Simulation summary

Formula & Case & Theory & Remark & Initial-state O 1s core-level binding energy shift relative to the O average in the defect-free film [eV] & O 1s binding energy shift without final-state effects, relative to the same atom in the absence of the defect [eV] \\
\hline
a-InGaO (In:Ga = 2:1) & O atom (bonded to 3 In; 3.28 Å from the defect) at an O vacancy (charge +2; the missing O was bonded to 4 In; nearest metals In at 2.3 Å, In at 2.3 Å, In at 2.5 Å, In at 2.7 Å and Ga at 3.8 Å) & DFT (r2SCAN) & not checked against measurements; a learned potential made the glass; without the cell's charged background, about 0.2 eV higher per unit of positive charge; with the core hole its sign may differ & 0.05 & 0.40 \\